With rev-vdW-DF2, we obtain for SiH2CH3/CH3-covered δ-Ni2Si(100) (b < a < c, Ni-terminated, 7.6 CH3/nm²) (1.05 nm² cell) (remark: the surface itself rearranges; the layer rearranges into a higher form than its reference, and a lower one may exist; the search may have missed a lower arrangement of the layer) a net Bader charge on the adsorbate of 0.13 e, a work function change on adsorption of 0.02 eV and a highest harmonic wavenumber of the adsorbate of 3078 cm-1.
Calculations on H2O2 adsorbed on Rh(111) precovered with 2.5 Me-amd per nm² (1.57 nm² cell, Me-amd: N,N'-dimethylacetamidinate) with rev-vdW-DF2 yield a net Bader charge on the adsorbate of -0.14 e, a work function change on adsorption of 0.29 eV and a highest harmonic wavenumber of the adsorbate of 3168 cm-1.
Calculations on Ru(cymene)(chd) adsorbed on Ru(10-15) precovered with 11.8 H per nm² (1.69 nm² cell, chd: 1,3-cyclohexadiene, cymene: p-cymene) with rev-vdW-DF2 (remark: an adsorbate's ring lies on the surface, and has nearly left its metal; an adsorbed state may be short-lived; it may split as it lands) yield a net Bader charge on the adsorbate of -0.57 e, a work function change on adsorption of -1.45 eV and a highest harmonic wavenumber of the adsorbate of 3047 cm-1.
Calculations on MoI4 adsorbed on (112)-oriented, Si-terminated tetragonal MoSi2 after prior adsorption of 8.1 Cl atoms/nm² (1.24 nm² cell) with rev-vdW-DF2 (remark: the surface itself rearranges; it may split as it lands; the layer has a lower arrangement that the search missed; may include a further rebuilding of the surface) yield a net Bader charge on the adsorbate of 0.18 e, a work function change on adsorption of -0.50 eV and a highest harmonic wavenumber of the adsorbate of 261 cm-1.
Calculations on AlMe2(OiPr) adsorbed on Ge(100)-(2×1), with one OH and one H on each dimer, and every OH on the same side of the row (coverage 0.78 per nm², intact) with r2SCAN+rVV10 yield a net Bader charge on the adsorbate of 0.04 e and a vacuum level shift on adsorption of 0.26 eV.
Calculations on Si(OEt)4 adsorbed on bare hexagonal La2O3(0001) (coverage 0.83 per nm², intact) with r2SCAN+rVV10 yield a net Bader charge on the adsorbate of -0.01 e and a vacuum level shift on adsorption of -0.14 eV.
Calculations on SiCH3 adsorbed on the Al/Cu-terminated (101) surface of θ-CuAl2 with rev-vdW-DF2 yield a net Bader charge on the adsorbate of -0.88 e, a work function change on adsorption (one adsorbate per 1.41 nm²) of -0.20 eV and a highest harmonic wavenumber of the adsorbate of 3026 cm-1.
With rev-vdW-DF2, we obtain for Al(CH3O)(CH3) adsorbate on D0₂₃-type ZrAl3(110), Al termination a net Bader charge on the adsorbate of -0.47 e, a work function change on adsorption (one adsorbate per 1.47 nm²) of -0.27 eV and a highest harmonic wavenumber of the adsorbate of 3024 cm-1.
Calculations on HCOOH adsorbed on the hydroxylated monoclinic HfO2 (001) surface (7.6 bridging OH/nm²) (coverage 0.95 per nm², intact) with r2SCAN+rVV10 (remark: at best metastable, as a reacted form is lower in r2SCAN+rVV10) yield a net Bader charge on the adsorbate of -0.01 e and a vacuum level shift on adsorption of -0.34 eV.
Calculations on SiMe3Cl adsorbed on AlN(0001), with OH on three in four of the top Al atoms and H2O on the rest (coverage 1.00 per nm², intact) with r2SCAN+rVV10 (remark: the slab has an unscreened polarization field; the surface is metastable, as it has a lower form) yield a net Bader charge on the adsorbate of 0.01 e and a vacuum level shift on adsorption of -0.31 eV.
Calculations on clean RuO2(110) with adsorbed WF6 (coverage 0.85 per nm², intact) with r2SCAN+rVV10 (remark: partly dissociated, with a bond stretched by over 18%; the slab's magnetism is unchecked; the slab's magnetism is probably much exaggerated) yield a net Bader charge on the adsorbate of -0.23 e, a work function change on adsorption of 1.16 eV and a magnitude of the adsorbate's Hirshfeld spin moment of 0.03 μB.
With r2SCAN+rVV10, we obtain for the acetic acid/Nb(110) adsorption system with a clean substrate surface (coverage 0.81 per nm², intact) (remark: at best metastable, as a reacted form is lower in r2SCAN+rVV10) a net Bader charge on the adsorbate of -1.21 e and a work function change on adsorption of -0.81 eV.